Calculated properties

compound; space group; theory; result
TiSnO3; R-3, rhombohedral; GGA-PBE; formation energy from the elements -2.35 eV per atom
CoFeF6; P-1; r²SCAN+U; "density 3.23 g/cc; energy above the convex hull of competing phases 19 meV atom⁻¹"